Computed values

| Formula | Space group | System | Method | Remark | Result |
|---|---|---|---|---|---|
| rhodium nickel silicide RhNiSi2 | P4mm | point defect Sb(Si) (next to 4 Ni, 2 Rh and 4 Si), 1 of 16 replaced | MACE-MPA-0 (machine-learned potential) | - | substitution energy E_sub 1.53 eV |
| Mg2ScZn intermetallic | P4mm | (110)-oriented surface, 8.9 Å thick film | DFT (LDA) | doubtful: it includes the strain energy of another functional's geometry | surface energy 1.06 J/m2 |
| cesium chromium telluride CsCrTe2 | R-3m | - | HISS | - | theoretical width of the largest electronic gap close to EF 0.925 eV; theoretical energy separation between the highest filled and lowest empty states 0.925 eV; maximum spin magnetic moment on a single atom 3.616 Bohr magnetons |
| Bi3SbSe6 | P21/m | (010)-oriented surface, 6.1 Å thick film | HSE12s | doubtful: the cells may differ in a second way, such as a distortion that only some of them made, so their differences needn't come from the stated change | theoretical energy gap 1.56 eV |
| HfTaSnSe6 | Cm | neutral Se vacancy (next to 2 Hf and 1 Ta), 27-atom cell, from the pure elements | MACE-MPA-0 (machine-learned potential) | doubtful: it includes the strain energy of another functional's geometry | E_form 2.11 eV |
| La2AgP2O | C2/m | (110)-oriented surface, 4.0 Å thick film | DFT-PBEsol | - | E_vac − E_CBM 2.22 eV |
| calcium metagermanate perovskite | Pnma | (100)-oriented surface, 8.0 Å thick film | DFT-r2SCAN | - | ionisation energy 6.53 eV |
| yttrium tantalum selenide YTa7Se4 | C2/m | short dopant–dopant distance | rVV10 | - | D(E) averaged from about 0.4 eV below to about 0.4 eV above EF 0.627 states/eV per atom; E(pair) − E(isolated defects) -0.186 eV |
| potassium iron chloride KFeCl3 | C2/m | - | SevenNet-0 (machine-learned potential) | - | ΔEf -1.32 eV per atom |
| Mg2Y | I41/amd | Zr substituting for Y, 1 in 8 | DFT-r2SCAN | - | substitution energy E_sub 0.58 eV |
| vanadium niobium oxide VNbO4 | P2/c | - | DFT (LDA) | - | net magnetization 0.33 μB/atom |
| silicon diphosphide (SiP2) | - | 2D form | r²SCAN+D3(BJ) | - | theoretical width of the largest electronic gap close to EF 1.791 eV; theoretical energy separation between the highest filled and lowest empty states 1.791 eV |
| ZrSnTeS3 | - | point defect Bi(S) (site 1 of 3) in a sheet, 1 of 18 replaced | DFT-HSE06 | doubtful: it includes the strain energy of another functional's geometry | substitution energy E_sub 2.15 eV |
| strontium sulphite (SrSO3) | P21/m | - | DFT-PBEsol | - | mean atomic volume 13.9 Å³ per atom |
| CaIn2SnBi2 intermetallic | Pmc21 | - | DFT-HSE06 | doubtful: it includes the strain energy of another functional's geometry | ΔEf -0.21 eV per atom |
| yttrium tantalum carbide Y2Ta2C3 | C2/m | - | OFR2 | - | D(E) averaged from about 0.2 eV below to about 0.2 eV above EF 0.449 states/eV per atom |